Calculated properties

Within DFT-r2SCAN, the (101) facet of tetragonal Al3 Zr5 [I4/mcm] (outermost layer Zr, subsurface Al) is found to have a local magnetic moment of the topmost Zr atoms of 0.47 μB. Within DFT-r2SCAN, the (10-11) facet of hexagonal Mn6 Sc1 Sn6 [P6/mmm] (outermost layer 2 Sn, subsurface 3 Mn) is found to have a local magnetic moment of the topmost Mn atoms of 3.97 μB. Within r2SCAN+U, the (001) facet of tetragonal Mn1 O6 Sr2 Te1 [I4/m] (outermost layer half a layer of Sr, subsurface O) is found to have a local magnetic moment of the topmost Mn atoms of 3.98 μB. The (001) facet of tetragonal Fe5 Ga2 Si1 [I4/mmm] (outermost layer Ga, subsurface 2 Fe) was studied in DFT-r2SCAN, where its local magnetic moment of the topmost Fe atoms equals 2.50 μB. The (010) surface of NiCrO4 [Cmcm] (ending in 2 O over Cr) was studied in r2SCAN+U, where its local magnetic moment of the topmost Ni atoms equals 1.66 μB. Within DFT-r2SCAN, the (0001) facet of rhombohedral Gd6 Ir1 O12 [R-3] (outermost layer 3 O, subsurface 3 O and 3 Gd) is found to have a local magnetic moment of the topmost Gd atoms of 6.82 μB and a local magnetic moment of the topmost Ir atoms of 1.13 μB. Within DFT-r2SCAN, the (101) surface of Ce3Ga4Cl [I4/mcm] (ending in half a plane of Cl over Ga) is found to have a local magnetic moment of the topmost Ce atoms of 1.17 μB. Within DFT-r2SCAN, the (010) facet of double perovskite Sr$_{2}$GdSbO$_{6}$ (outermost layer O, subsurface O and SrO) is found to have a local magnetic moment of the topmost Gd atoms of 6.74 μB. The (100) facet of orthorhombic Gd1 Pd2 Si1 [Pnma] (outermost layer Gd, subsurface Si) was studied in DFT-r2SCAN, where its local magnetic moment of the topmost Gd atoms equals 7.08 μB. The (10-1) facet of monoclinic Bi2 Ca1 Mn2 [P2$_{1}$/m] (outermost layer Bi, subsurface Mn) was studied in DFT-r2SCAN, where its local magnetic moment of the topmost Mn atoms equals 4.33 μB. Within r2SCAN+U, the (010) facet of wolframite-type nickel(II) molybdate [P2/c] (outermost layer 2 O, subsurface Ni) is found to have a local magnetic moment of the topmost Ni atoms of 1.63 μB. The (010) surface of AgRhF6 [P-1] (ending in F over 2 F) was studied in DFT-r2SCAN, where its local magnetic moment of the topmost Rh atoms equals 0.71 μB and its local magnetic moment of the topmost Ag atoms equals 0.42 μB.